Computed values

NbMo3S3Se5 (space group Cm) | r2SCAN+rVV10 | lattice constant a: 26.13 Å | lattice parameter b: 3.302 Å | c-axis lattice parameter: 5.713 Å